r²SCAN-D4//ωB97X-D3(BJ) predicts that the gas-phase dissociative ionization e⁻ + MoCpH(CO) → MoH(CO) + Cp⁺ + 2 e⁻ (remark: not checked against measurements) has a thermochemical threshold energy at 0 K of 12.02 eV.

DD-PBE0 on HSE06 geometries gives the N_{O}–Fᵢ pair in α-quartz SiO₂ (P3₂21) (charge -1, spin 1/2, about C1 symmetry, nucleus: F with 1 Si at 1.72 Å, part of the defect, 2.22 Å from the atom with the most spin) an isotropic ¹⁹F hyperfine coupling a of 241 MHz, an axial ¹⁹F hyperfine coupling b (A∥ = a + 2b) of 139 MHz and a net spin on the atom (in its Voronoi cell) of 0.067 electrons.

ωB97M-V//ωB97X-D3(BJ) gives gaseous MoO(NH2) (name: amidooxomolybdenum) a Mo 5s share of the orbital emptied by vertical ionization of 46 %, a Mo 4d share of the orbital emptied by vertical ionization of 30 %, a O 2p share of the orbital emptied by vertical ionization of 15 %, a share of the orbital emptied by vertical ionization that lies outside the free atoms' occupied shells of 9 % and a root-mean-square radius of the orbital emptied by vertical ionization of 1.7 Å.

r²SCAN-D4//ωB97X-D3(BJ) predicts that the gas-phase dissociation SnH2Me2 → SnH2Me + CH3 (remark: not checked against measurements) has a bond dissociation energy at 0 K of 2.68 eV.

harmonic transition-state theory on r²SCAN+rVV10//rev-vdW-DF2 gives the reaction Ru(cyclo[C(CH(CH3)2)CHCHC(CH2)CHCH])* → Ru* + cyclo[C(CH(CH3)2)CHCHC(CH2)CHCH]* on Ru(0001) (remark: the same calculation in rev-vdW-DF2 missed its lab check on barriers) a log10 of the forward rate constant in s⁻¹ (200 °C) of 8.9, a log10 of the forward rate constant in s⁻¹ (300 °C) of 9.6, a log10 of the forward rate constant in s⁻¹ (400 °C) of 10.0 and a log10 of the backward rate constant in s⁻¹ (300 °C, per site at unit coverages) of 6.5.

r²SCAN+rVV10 predicts that a top Ga atom (originally bonded to 3 F and 2 O) carrying 2 CH3 (the surface has 2 F fewer) on F-terminated β-Ga₂O₃(010) (11.6 F/nm²) (periodic surface cell, 1.37 nm² in area) (remark: a state may be metastable; the surface is metastable, as it has a lower form) has a Bader charge of the Ga atom of 1.50 e, a total Bader charge of the ligands of -0.64 e, an outward displacement of the Ga atom of 2.49 Å, a length of the Ga atom's shortest bond to the surface of 2.05 Å and a number of the Ga atom's remaining bonds to the surface of 2.

optB88-vdW//rev-vdW-DF2 predicts that the surface step MoH* + H* → Mo* + H₂* on a Mo(321) surface (remark: the same calculation in rev-vdW-DF2 missed its lab check; probably too high; no saddle, and the path may rise further) has an energy of the proposed path's top above the separately adsorbed reactants of 1.05 eV.

transition-state theory on rev-vdW-DF2//r²SCAN+rVV10 (no better than guessing on published processes) gives the initial uptake of MoO2Cl2 after the inhibitor (dimethylamino)trimethylsilane (100 Pa; a layer with a one-molecule gap in each cell wherever it stays) on bare Cu(111) vs. a-HfO₂ (6.7 OH/nm²) (precursor pressure of 10 Pa) (remark: this method missed its lab check on sticking probabilities; first steps on ideal surfaces, not a film's selectivity; one patch of a glass that a learned potential made; the limits are for a further step that takes 1 s or no time; this approach missed its lab check on selectivity) a lower limit of log10 of the uptake rate on Cu(111) over that on HfO2 (250 °C) of -5.4 and a upper limit of log10 of the uptake rate on Cu(111) over that on HfO2 (250 °C) of 0.6.